Computed values

r2SCAN+rVV10 run on Y₂C₃Sb (Pc) finished: density = 5.15 g/cm³, energy above competing phases = 79 meV/atom, cohesive energy = 6.37 eV/atom, states at Fermi level = 0.22 per eV per atom
DFT (r2SCAN) run on HfMo2O6 (Pbcn) finished: density = 7.55 g/cm³, energy above competing phases = 41 meV/atom, cohesive energy = 6.48 eV/atom, states at Fermi level = 0.15 per eV per atom
DFT (r2SCAN) run on CoIr3 (I4/mmm) finished: density = 19.46 g/cm³, energy above competing phases = 3 meV/atom, cohesive energy = 6.52 eV/atom, states at Fermi level = 0.73 per eV per atom
DFT (r2SCAN) run on K₃CuSb₂ (P2₁) finished: density = 3.21 g/cm³, energy above competing phases = 69 meV/atom, cohesive energy = 2.33 eV/atom
r2SCAN+U run on La2FeVO6 (P21/c) finished: density = 6.55 g/cm³, energy above competing phases = 6 meV/atom
r2SCAN+rVV10 run on MoSe₄ (P2₁) finished: density = 5.44 g/cm³, energy above competing phases = 29 meV/atom, cohesive energy = 3.78 eV/atom
r2SCAN+rVV10 run on Ni2MoS5 (P21/m) finished: density = 4.75 g/cm³, energy above competing phases = 87 meV/atom, cohesive energy = 4.49 eV/atom, states at Fermi level = 0.30 per eV per atom
DFT (r2SCAN) run on Cu₂Ge₂O₅ (P2/m) finished: density = 6.19 g/cm³, energy above competing phases = 51 meV/atom, cohesive energy = 4.64 eV/atom
r2SCAN+U+rVV10 run on Fe₃(OH)₉·H₂O (R3) finished: density = 2.71 g/cm³, energy above competing phases = 55 meV/atom
r2SCAN+rVV10 run on TiAuP (P21/m) finished: density = 9.36 g/cm³, energy above competing phases = 77 meV/atom, cohesive energy = 4.90 eV/atom, states at Fermi level = 0.40 per eV per atom
r2SCAN+rVV10 run on Sc2SbTe3 (P3m1) finished: density = 5.56 g/cm³, energy above competing phases = 134 meV/atom, cohesive energy = 4.19 eV/atom, states at Fermi level = 0.12 per eV per atom
DFT (r2SCAN) run on ilmenite-type zinc metagermanate finished: density = 6.26 g/cm³, cohesive energy = 4.53 eV/atom